Q: What does r²SCAN give for H_O in low-density a-InGaZnO₄ (5.24 g/cm³) (charge +1, with H bonded to Zn at 1.62 Å, Ga at 1.67 Å, and 2.49 Å from the nearest O) (remark: a learned potential made the glass; this method's wavenumbers just missed their lab check)?
A: The highest harmonic wavenumber of H is 1901 cm-1 and the Bader charge of H is -0.46 e.

Task: estimate the r2SCAN-D4//ωB97X-D3(BJ) result for electron ionization of gaseous OsH with loss of a neutral hydrogen atom to leave Os⁺ + 2e⁻ (remark: not checked against measurements).
Answer: thermochemical threshold energy at 0 K 11.00 eV

Task: estimate the r²SCAN result for 1T-CoTe₂ (r2SCAN structure) (remark: without dispersion, so weakly bound layers or chains may lie too far apart).
Answer: ballistic conductance per area (across the (0001) plane) 0.330 ×10¹⁵ S/m², ballistic conductance per area (across the (10-10) plane) 0.539 ×10¹⁵ S/m², ballistic conductance per area (across the (11-20) plane) 0.545 ×10¹⁵ S/m² and ballistic conductance per area (across the (10-11) plane) 0.489 ×10¹⁵ S/m²

Task: estimate the r²SCAN result for F on O's site next to a vacancy of O in HfZrO4 [Pc] (an ordered alloy, in its lowest form at each charge) (remark: its two charges lie on unlike sites or axes; not checked against measurements).
Answer: transition level above valence band (0/-3) 4.29 eV, pressure coefficient of the transition level's height above the valence band (0/-3) 16 meV/GPa and pressure coefficient of the transition level's depth below the conduction band (0/-3) -3 meV/GPa

Q: What does rev-vdW-DF2 give for solid MgNb2(C2H6O)2(OEt)12 (C2H6O has SMILES CCO) (molecular crystal, space group P-1, 1 formula unit per primitive cell, an ordered model of a disordered crystal) (remark: this method missed its lab check on differences between like compounds; this functional's sublimation energies depend on the pseudopotentials)?
A: The static sublimation energy (no vibrations) is 175.4 kJ/mol, the sublimation enthalpy at 298 K (estimated as the static energy minus 2RT) is 170.5 kJ/mol, the energy to separate the crystal into unrelaxed molecules is 200.2 kJ/mol and the energy change of a free molecule on relaxing from its shape in the crystal is -24.7 kJ/mol.

Task: estimate the r²SCAN result for wurtzite Al₀.₆₇Sc₀.₃₃N doped with 2.08% Y on the cation sites (stress-free, one quasi-random Al31Sc16YN48 cell, uniform polarization reversal through the layered hexagonal structure) (remark: not checked against measurements).
Answer: switching barrier 93.8 meV per formula unit and energy of the reversed state relative to the start, with the dopants left in place 3.8 meV per formula unit

Q: What does rev-vdW-DF2 give for the (111) surface of RhSi [Pnma] (outer planes as cut: Si/Rh/Si2/Rh at depths of 0.0/0.2/0.3/0.4 Å, axes: 5.6 × 3.1 × 6.4 Å) (remark: not checked against measurements)?
A: The work function is 4.81 eV.

Q: What does r2SCAN+rVV10 give for the reaction O-[C5H13O2Si]* + MoCl5 → O-MoCl4* + [C5H13O2Si]Cl at a full inhibitor layer of trimethoxy(propyl)silane (bound by Si(nPr)(OMe)3 + H* → SiC5H13O2* + CH4O; 2.8 per nm²), less one molecule per cell, on non-crystalline SiO₂ with 4.1 surface OH groups per square nanometer (1.45 nm² cell) (remark: not checked against measurements; one patch of a glass that a learned potential made; the slab has a lower form)?
A: The transition-state energy (relative to the separated reactants) is 1.29 eV, the activation barrier (from the adsorbed state) is 2.45 eV, the reaction energy (from the separated reactants to the adsorbed products) is -0.31 eV and the reaction energy (from the separated reactants to the separated products) is 0.23 eV.

Task: estimate the r2SCAN+rVV10 result for the P21/c monoclinic phase of Hf₀.₅Zr₀.₅O₂ with Y dopants at 6.25% of cation sites and charge-neutralizing O vacancies at 1.56% of sites (clamped to the polar phase's (111) plane at +2% biaxial strain, in its own lowest orientation, one quasi-random Hf15Zr15Y2O63 cell) (remark: not checked against measurements).
Answer: energy relative to the polar Pca21 film 1.2 meV per formula unit

Task: estimate the GGA-PBEsol result for a molybdenum-vacancy complex in face-centered cubic Rh (in the lowest form on its migration path) (remark: this method missed its lab check).
Answer: relaxation volume -3.3 Å³

Task: estimate the GGA-PBEsol result for a single Mo adatom on Cu(100) with a quarter monolayer of C (remark: the same calculation in r2SCAN+rVV10 missed its lab check on metal adatoms; the adatom is metastable, as it's lower once it enters or rearranges the surface; the added element's arrangement is assumed).
Answer: adsorption energy from the free atom (negative if bound) -4.403 eV

Task: estimate the HSE06 on r2SCAN geometries result for an O atom (bonded to 1 In and 2 Ga at 1.88 to 2.27 Å) in In-Ga-O in the amorphous phase (In:Ga at. ratio 1:1) (defect-free, quenched sample 3) (remark: such values missed their lab check; a learned potential made the glass).
Answer: quadrupole coupling C_Q of ¹⁷O 4.98 MHz

Task: estimate the r2SCAN+rVV10//rev-vdW-DF2 result for the decomposition of surface-bound CHCHO to surface-bound C₂H₂ and oxygen adatom on Ru(0001) (remark: not checked against measurements).
Answer: reaction energy (each species adsorbed separately) -1.27 eV

Q: What does r2SCAN+rVV10 give for perovskite SrTiO₃ with 4 Sr replaced by Y and 4 Ti by Al in a supercell of 8 formula units (one quasi-random cell, stress-free, space group P1, pseudocubic axes a ≤ b ≤ c) (remark: not checked against measurements; omits the quantum motion that keeps real SrTiO3 non-polar; includes local shifts around the defects)?
A: The mean polar displacement of Ti along a is 0.005 Å, the mean polar displacement of Ti along b is 0.009 Å and the mean polar displacement of Ti along c is 0.017 Å.

Q: What does r²SCAN give for an extra Co atom in amorphous SiO2 (Fermi level at mid-gap) (remark: not checked against measurements; a learned potential made the glass)?
A: The most stable charge state is 1 e.

Task: estimate the transition-state theory on optB88-vdW//r2SCAN+rVV10 result for tricarbonyl(trimethylenemethane)ruthenium adsorbed on a full inhibitor layer of pyridine (bound by pyridine → C5H4N* + ½ H2; 4.7 per nm²), less one molecule per cell, on clean W(110) (1.48 nm² cell) (remark: not checked against measurements; with estimated vibrations).
Answer: Arrhenius activation energy of molecular desorption (250 °C) 0.64 eV, log10 of the rate constant of molecular desorption in s⁻¹ (150 °C) 9.9, log10 of the rate constant of molecular desorption in s⁻¹ (250 °C) 11.4 and log10 of the rate constant of molecular desorption in s⁻¹ (350 °C) 12.3